Simulation summary

Compound, Symmetry, Case, Method, Remark, Ionization potential (IP) [eV]
PdPtS2Se2, Pc, "two-dimensional crystal, 1-layer slab", LDA, doubtful, 5.95
SbScTe3, -, two-dimensional crystal, HSE06, -, 5.43
SiSn, Pmma, "(100) surface, 16.6 Å film, hydrogen-capped", LDA, -, 4.51
BiPO4, Cmcm, "(001) surface, 10.8 Å film", PBEsol, -, 7.28
MoS2, -, "P substituting for S in a sheet, 1 in 24", PBEsol, doubtful, 5.87
SnPb2SeTe2, P-3m1, "(11-20) surface, 4.4 Å film", r2SCAN, -, 4.70
Cs2HfS3, P21/m, "(0 1 0) slab, 7.7 Å thick layer", PBEsol, -, 4.37
NiSiV, F-43m, "(1 1 0) slab, 7.8 Å thick layer", PBE, "doubtful: the k-points may have missed a band edge, or a crossing of bands", 4.79
Sc2AlN3, P-3m1, "(10-10) surface, 13.4 Å film", LDA, -, 4.26
SnSi2, P-3m1, "(11-20) surface, 4.1 Å film, hydrogen-capped", r2SCAN, -, 5.25
InS, P-6m2, "sheet, 4 layers", LDA, -, 6.06
6H-CdI2, P-3m1, "two-dimensional crystal, 1-layer slab", PBE+D3(BJ), -, 6.27
MoSeTe, -, two-dimensional crystal, r2SCAN, doubtful, 4.95
O4TiZr, C2/m, "(0 0 1) slab, 14.5 Å thick layer", PBEsol, -, 6.90
Sn3SiS8, -, "neutral Si-on-Sn antisite (site 1 of 2) in a sheet, 24-atom cell", HSE06@PBE, -, 7.15
norsethite BaC2MgO6, R-3m, "(11-20) slab, 10.1 Å thick layer", PBE0@PBE, -, 8.33